First-principles data

| Formula | System | Theory | Remark | log10 of the site-normalized net reaction rate in s⁻¹ at 150 °C, with competing channels neglected | log10 of the site-normalized net reaction rate in s⁻¹ at 250 °C, with competing channels neglected | log10 of the site-normalized net reaction rate in s⁻¹ at 350 °C, with competing channels neglected |
|---|---|---|---|---|---|---|
| a-SiO<sub>2</sub> slab with 4.1 surface OH per nm² | reaction [C4H9O3P]H* + Hf(MeCp)2Me(OMe) → [C4H9O3P]Hf(MeCp)2(OMe)* + CH4 (Hf(MeCp)2Me(OMe) = methoxo(methyl)bis(methylcyclopentadienyl)hafnium) at a full inhibitor layer of butylphosphonic acid (bound by BuPO3H2 + OH* → PC4H10O3* + H2O; 3.4 per nm²), supercell area 1.45 nm², p<sub>gas</sub> = 10 Pa | transition-state theory on r2SCAN+rVV10 | not checked against measurements; a spectator ligand has slipped on or left its metal; from a constrained structure, not a true saddle; one patch of a glass that a learned potential made; the separated products may be too high; the slab has a lower form; the top may be a constrained point on the way into the layer; with estimated vibrations | -10.9 | -9.6 | -8.6 |